* BaSrZrMnO$_6$ in Pmmm: PW91 (remark: not the ground state; doubtful: it includes the strain energy of another functional's geometry) mixing energy relative to Sr$_2$ZrMnO$_6$ and Ba$_2$ZrMnO$_6$ in the P4/mmm structure 3.098 meV per atom